Computed values

Crystal; System; Functional; Remark; Intrinsic coercive field from the path's steepest slope (forward) [MV/cm]; Intrinsic coercive field from the path's steepest slope (backward) [MV/cm]
polar orthorhombic (Pca21) HfO2 with La on 6.25% of the cation sites and compensating vacancies on 1.56% of the O sites; (111) film at 0% biaxial strain, one quasi-random Hf30La2O63 cell, uniform polarization reversal with oxygen crossing the cation planes, through Pbcm; LDA; "the same calculation in r2SCAN+rVV10 missed its lab check; real films switch at far lower fields"; 19.4; 18.3
polar o-HfO2 co-doped on the cation sublattice with Ca (3.12%) and Ta (6.25%); stress-free, one SQS (Hf29Ta2CaO64), homogeneous switching, polar layers become spacers and spacers become polar; PBEsol; "the same calculation in r2SCAN+rVV10 missed its lab check; another path to the same state is lower; real films switch at far lower fields"; 14.9; 13.7
Hf0.75Zr0.25O2:La (Pca2₁, 6.25% cation-site substitution, 1.56% of O sites vacant for charge balance); zero stress, one Hf23Zr7La2O63 SQS supercell, coherent switching, oxygen moving across the cation planes, Pbcm pathway; r²SCAN+rVV10; "this method missed its lab check; real films switch at far lower fields"; 17.2; 16.5
wz-Zn0.67Mg0.33O with Si and compensating vacancies on 4.17% and 4.17% of the cation lattice sites, respectively; zero stress, one Zn28Mg16Si2O48 SQS supercell, coherent switching path through the planar layered-hexagonal structure; r²SCAN+rVV10; "this method missed its lab check; real films switch at far lower fields"; 11.8; 10.3
(Li, Ga)-codoped w-ZnO with Li on 25% and Ga on 25% of cation sites; zero stress, one Zn24Li12Ga12O48 SQS supercell, coherent switching path through the planar layered-hexagonal structure; LDA; "the same calculation in r2SCAN+rVV10 missed its lab check; real films switch at far lower fields"; 13.8; 13.0
polar orthorhombic (Pca21) Hf0.75Zr0.25O2 with Ge on 6.25% of the cation sites; stress-free, one quasi-random Hf23Zr7Ge2O64 cell, uniform polarization reversal with oxygen crossing the cation planes, through Pbcm; LDA; "the same calculation in r2SCAN+rVV10 missed its lab check; real films switch at far lower fields"; 18.2; 18.3
ZrO2:Sr (Pca2₁, 6.25% cation-site substitution, 3.12% of O sites vacant for charge balance); ε = 0% (biaxial), (001) film, Zr30Sr2O62 SQS supercell, uniform P reversal, oxygen moving across the cation planes via a Pbcm structure; r2SCAN; "the same calculation in r2SCAN+rVV10 missed its lab check; real films switch at far lower fields"; 15.8; 15.8
HfO2:Sc (Pca2₁, 12.5% cation-site substitution, 3.12% of O sites vacant for charge balance); ε = +2% (biaxial), (001) film, Hf28Sc4O62 SQS supercell, uniform P reversal, spacer and polar layers trading places; LDA; "the same calculation in r2SCAN+rVV10 missed its lab check; real films switch at far lower fields"; 23.2; 16.3
o-Hf0.5Zr0.5O2 (Pca2_1) anion-codoped with N (1.56% of the anion sites) and F (1.56% of the anion sites); stress-free, one SQS (Hf16Zr16O62NF), homogeneous switching, polar layers become spacers and spacers become polar; r²SCAN+rVV10; "this method missed its lab check; another path to the same state is lower; real films switch at far lower fields"; 18.0; 14.5
wurtzite AlN with In on 16.7% of the cation sites and Y on 16.7% of the cation sites; stress-free, one quasi-random Al32In8Y8N48 cell, uniform polarization reversal through the layered hexagonal structure; PBEsol; "the same calculation in r2SCAN+rVV10 missed its lab check; real films switch at far lower fields"; 24.3; 24.8
polar o-ZrO2 co-doped on the cation sublattice with Ca (6.25%) and W (6.25%); cell relaxed to zero stress, single Zr28Ca2W2O64 SQS, all units switched together via the tetragonal structure; r²SCAN+rVV10; "this method missed its lab check; real films switch at far lower fields"; 6.3; 7.3
Hf0.5Zr0.5O2:Ba (Pca2₁, 3.12% cation-site substitution, 1.56% of O sites vacant for charge balance); ε = +1% (biaxial), (001) film, Zr16Hf15BaO63 SQS supercell, uniform P reversal, spacer and polar layers trading places; r2SCAN; "the same calculation in r2SCAN+rVV10 missed its lab check; real films switch at far lower fields"; 16.3; 8.9